DFT results

the reaction AlFI* → AlF* + I* on Al-terminated γ-TiAl(110) by rev-vdW-DF2 (remark: this method missed its lab check) → activation barrier from the adsorbed reactant 0.28 eV
formation of CH3* and adsorbed atomic carbon from CH3C* on silicon-terminated PtSi(011) in the b < a < c cell setting by rev-vdW-DF2 (remark: this method missed its lab check; the surface itself rearranges) → activation barrier from the adsorbed reactant 2.71 eV
the reaction CH2C(C)CCCH* → CH2C(C)C* + CHC* on Ru(10-15) by r2SCAN+rVV10//rev-vdW-DF2 (remark: the same calculation in rev-vdW-DF2 missed its lab check) → activation barrier from the adsorbed reactant 1.05 eV
SiClCH3* → SiCH3* + Cl* on Co(0001) by RPBE//rev-vdW-DF2 → activation barrier from the adsorbed reactant 0.12 eV
dissociation of adsorbed CH2CHCCH into adsorbed CH2CHCC and H on Mo/N-terminated β-Mo2N(001) by optB88-vdW//rev-vdW-DF2 (remark: the same calculation in rev-vdW-DF2 missed its lab check; the program warned about an electronic state) → activation barrier from the adsorbed reactant 0.49 eV, energy of the transition state relative to the gas-phase reactant -3.01 eV
reaction Ni(EtCp)2* → Ni(cyclo[C(CHCH3)CHCHCHCH])(EtCp)* + H* on Al/Ni-terminated NiAl(110) by optB88-vdW//rev-vdW-DF2 (remark: the same calculation in rev-vdW-DF2 missed its lab check) → activation barrier from the adsorbed reactant 0.95 eV, energy of the transition state relative to the gas-phase reactant -0.19 eV
reaction Mo((CH3)3CN)2(N(CH3)2)2* → Mo(CH3C(CH2)(CH3)N)((CH3)3CN)(N(CH3)2)2* + H* on Mo(321) precovered with 5.4 Al per nm², 1.67 nm² cell by rev-vdW-DF2 (remark: this method missed its lab check on clean surfaces' barriers) → activation barrier from the adsorbed reactant 0.74 eV, energy of the transition state relative to the gas-phase reactant -2.24 eV
C2H2* → 2 CH* on Al-terminated Al3Ta(110) by r2SCAN+rVV10//rev-vdW-DF2 (remark: the same calculation in rev-vdW-DF2 missed its lab check) → activation barrier from the adsorbed reactant 0.89 eV, energy of the transition state relative to the gas-phase reactant -0.98 eV
CH2C(CH2)O* → CH2C(CH)O* + H* on Cu(111) by rev-vdW-DF2 (remark: this method missed its lab check) → activation barrier from the adsorbed reactant 1.65 eV
*SiH2Cl2 → *SiHCl2 + *H on NbSi2(10-12) (Si-terminated) by RPBE//rev-vdW-DF2 → activation barrier from the adsorbed reactant 0.03 eV, energy of the transition state relative to the gas-phase reactant 0.01 eV
reaction Rh(cod)(Cp)* → Rh(cyclo[CCHCHCHCH])(cod)* + H* on Rh(111), cod: 1,5-cyclooctadiene by r2SCAN+rVV10//rev-vdW-DF2 (remark: the same calculation in rev-vdW-DF2 missed its lab check; the slab's lower magnetic state isn't used) → activation barrier from the adsorbed reactant 0.53 eV, energy of the transition state relative to the gas-phase reactant -1.40 eV
the reaction CCHCHCHCHC* → CCHCHCCHC* + H* on Si-terminated C54-TiSi2(111) by r2SCAN+rVV10//rev-vdW-DF2 (remark: the same calculation in rev-vdW-DF2 missed its lab check; the surface itself rearranges; the barrier may be far too high, as the path may not begin at the reactant's lowest pose) → activation barrier from the adsorbed reactant 1.27 eV